## LuZnSn2 (P4/nmm), (100) surface, 4.3 Å film
PBEsol results
remark: doubtful
DOS near EF (about ±0.2 eV): 0.492 states/eV per atom

## rhombohedral Al2Pd3Zn2 (R-3m, No. 166), (0001) face, 13.6 Å thick film
r²SCAN-L results
DOS near EF (about ±0.2 eV): 0.348 states/eV per atom

## orthorhombic IrRu5Ti6 (Immm, No. 71), (001) face, 19.4 Å thick film
PBEsol results
DOS near EF (about ±0.2 eV): 0.511 states/eV per atom

## monoclinic Mo8Nb2W (C2/m, No. 12), (001) face, 13.6 Å thick film
PBEsol results
DOS near EF (about ±0.2 eV): 0.821 states/eV per atom

## MgHf2Ni4Al (P-3m1), (11-20) surface, 10.3 Å film
HSE06 results
DOS near EF (about ±0.2 eV): 0.473 states/eV per atom

## tetragonal In2Ni4Sr (I4/mcm, No. 140), (101) face, 11.0 Å thick film
HSE06 results
DOS near EF (about ±0.2 eV): 0.488 states/eV per atom

## tetragonal AgCaCuSi2 (I-4m2, No. 119), (100) face, 4.1 Å thick film
SCAN+rVV10 results
DOS near EF (about ±0.2 eV): 0.576 states/eV per atom

## Rh3Al (I4/mmm), (100) surface, 3.8 Å film
r2SCAN results
DOS near EF (about ±0.2 eV): 1.507 states/eV per atom

## CaGe2, (11-20) film, about 10 Å thick, with Ba for the outermost Ca
AM05 results
DOS near EF (about ±0.2 eV): 0.431 states/eV per atom

## monoclinic CoNi4Pt2 (C2/m, No. 12)
r2SCAN results
DOS near EF (about ±0.2 eV): 1.093 states/eV per atom
spin polarization around the Fermi energy: -72.95 %
maximum local spin moment: 2.013 Bohr magnetons

## HfPdIn (P-62m)
r²SCAN-L results
DOS near EF (about ±0.2 eV): 0.466 states/eV per atom

## tetragonal AuMoV2 (P4/nmm, No. 129), (101) face, 9.0 Å thick film
BEEF-vdW results
DOS near EF (about ±0.2 eV): 1.103 states/eV per atom